Computed values

Calculations on orthorhombic Si$_{2}$N$_{2}$O(010) covered by trigonal BeF$_{2}$(10-10) with r2SCAN+rVV10 with HSE06 band edges yield a VBO (film − the substrate) of -4.03 eV and a CBO (film − the substrate) of 0.382 eV.
With r2SCAN+rVV10, we obtain for cubic MgRh$_{2}$O$_{4}$(111) covered by trigonal Ba$_{5}$Ta$_{4}$O$_{15}$(0001) a work of separation of 2.07 J/m2, a minimum interfacial distance of 2.00 angstrom and an interface dipole Δ of -0.925 eV.